First-principles data

adsorbed Ta(CH<sub>3</sub>)Cl on Si-terminated TaSi<sub>2</sub>(10-12) by rev-vdW-DF2 → Ta–Cl bond length in the adsorbate 2.32 Å
Ta(CH<sub>3</sub>)Cl_ad on N-term. ε-TaN(10-11) by rev-vdW-DF2 → Ta–Cl bond length in the adsorbate 2.34 Å